r²SCAN+rVV10 gives polar orthorhombic (Pca21) ZrO2 with Gd on 3.12% of the cation sites and Nb on 3.12% of the cation sites (stress-free, one quasi-random Zr30GdNbO64 cell) a density of 6.115 g/cm³ and an effective polar phonon frequency of 302 cm-1.
r²SCAN on HSE06 geometries gives O on N's site next to interstitial O in beta-Si3N4 (P63/m) (charge 0, spin 1/2, on the N site with 3 Si at a mean 1.73 Å, about Cs symmetry, nucleus: Si with 4 N at 1.71 to 1.77 Å, 2.92 Å from the atom with the most spin, mean of 2 alike) a net spin on the atom (in its Voronoi cell) of 0.001 electrons.
r2SCAN meta-GGA predicts that a Ga atom (bonded to 4 O; 3.81 Å from the defect) at an O vacancy holding one H (charge +1; as H on metal; the missing O was bonded to 2 In and 2 Ga; nearest metals Ga at 1.8 Å, In at 2.1 Å, Ga at 2.3 Å, In at 2.5 Å and In at 3.6 Å) in amorphous InGaZnO4 (cooled at 270 K/ps) (remark: such values missed their lab check; a learned potential made the glass) has a quadrupole coupling C_Q of ⁷¹Ga of 19.1 MHz and a field-gradient asymmetry η of 0.46.
ωB97M-V/SMD//B3LYP-D4 gives Zr–N bond scission by HCl(aq) in the Zr(OH)3-NHZr(OH)3 cluster model of an oxidized Zr nitride surface (3 additional explicit water molecules, 1 M preassociated etchant, incoming ligand binds to the metal first) (remark: this method missed its lab check; rough, as its top isn't a saddle; the metal has fewer neighbors than in many solids, so may react far more easily than its film; the metal may hold too few waters; ωB97M-V's barriers on metals are below measured ones; forms with a further bridge, which can be much lower, were left out) a gas-phase electronic part of the Gibbs energy barrier at 25 °C of 36.1 kJ/mol, a continuum solvation part of the Gibbs energy barrier at 25 °C of 35.5 kJ/mol, a zero-point part of the Gibbs energy barrier at 25 °C of -3.8 kJ/mol, a thermal enthalpy part of the Gibbs energy barrier at 25 °C of -2.8 kJ/mol and an entropic (-TΔS) part of the Gibbs energy barrier at 25 °C of 4.0 kJ/mol.